Simulation summary

We ran ωB97M-V//ωB97X-D3(BJ) on the gas-phase dissociation Si(OH)2(OMe)2⁺ → Si(OH)2(OMe) + OCH3⁺ (rearranged) (remark: not checked against measurements) and found that its energy of dissociation at 0 K is 2.72 eV. When the gas-phase dissociation TeH(NHMe)⁺ → TeH⁺ + NHMe is calculated with ωB97M-V//ωB97X-D3(BJ) (remark: not checked against measurements), the energy of dissociation at 0 K is 3.11 eV. When the gas-phase dissociation of the weakly bound complex ClNO⁻ into NCl and O⁻ is calculated with ωB97M-V//ωB97X-D3(BJ) (remark: not checked against measurements), the energy of dissociation at 0 K is 6.02 eV. When the gas-phase dissociation GaH3(py)⁺ → GaH3⁺ (as loosely held pieces) + pyridine (py: pyridine) is calculated with ωB97M-V//ωB97X-D3(BJ) (remark: not checked against measurements), the energy of dissociation at 0 K is 2.70 eV. When anion dissociation (CoF₂(NH₂)⁻ → CoF(NH₂)⁻ + F, gas phase) is calculated with ωB97M-V//ωB97X-D3(BJ) (remark: not checked against measurements; a structure keeps a stray imaginary mode), the energy of dissociation at 0 K is 4.79 eV. When the gas-phase dissociation Mo(NtBu)Me⁺ → MoMe⁺ + NtBu is calculated with ωB97M-V//ωB97X-D3(BJ) (remark: not checked against measurements), the energy of dissociation at 0 K is 4.89 eV. We ran ωB97M-V//ωB97X-D3(BJ) on the gas-phase dissociation GaMe(SH)⁻ → Ga(SH)⁻ + CH3 (remark: not checked against measurements) and found that its energy of dissociation at 0 K is 2.57 eV. When the gas-phase dissociation BMe3(OH2)⁺ → BMe3 + H2O⁺ is calculated with ωB97M-V//ωB97X-D3(BJ) (remark: not checked against measurements), the energy of dissociation at 0 K is 3.87 eV. When F atom loss from the rearranged gas-phase SeO₂F⁺ ion to give SeO₂⁺ is calculated with ωB97M-V//ωB97X-D3(BJ) (remark: not checked against measurements), the energy of dissociation at 0 K is 2.72 eV. We ran ωB97M-V//ωB97X-D3(BJ) on the gas-phase dissociation i-C3F7⁻ → C3F6 + F⁻ (parent molecule: heptafluoroisopropyl radical) (remark: not checked against measurements) and found that its energy of dissociation at 0 K is 2.08 eV. When the gas-phase dissociation InMe(NH2)2⁺ → InMe(NH2) + NH2⁺ is calculated with ωB97M-V//ωB97X-D3(BJ) (remark: not checked against measurements; a structure keeps a stray imaginary mode), the energy of dissociation at 0 K is 6.11 eV. When the gas-phase dissociation SiMe2(OSiMe3)2⁺ → (CH3)3SiOSi(CH3)2OSi(CH2)(CH3)2 + H⁺ (parent molecule: octamethyltrisiloxane) is calculated with ωB97M-V//ωB97X-D3(BJ) (remark: not checked against measurements), the energy of dissociation at 0 K is 8.84 eV. We ran ωB97M-V//ωB97X-D3(BJ) on SbH⁻(g) → Sb⁻(g) + H(g) (remark: not checked against measurements) and found that its energy of dissociation at 0 K is 2.71 eV. When the Mn(CO)₂ + CO⁺ product channel in the gas-phase dissociation of Mn(CO)₃⁺ is calculated with ωB97M-V//ωB97X-D3(BJ) (remark: not checked against measurements), the energy of dissociation at 0 K is 8.87 eV. We ran ωB97M-V//ωB97X-D3(BJ) on the gas-phase dissociation BHMe⁺ → BMe⁺ + H (remark: not checked against measurements) and found that its energy of dissociation at 0 K is 5.00 eV. When the gas-phase dissociation LaBr2⁻ → LaBr⁻ + Br is calculated with ωB97M-V//ωB97X-D3(BJ) (remark: not checked against measurements), the energy of dissociation at 0 K is 4.93 eV.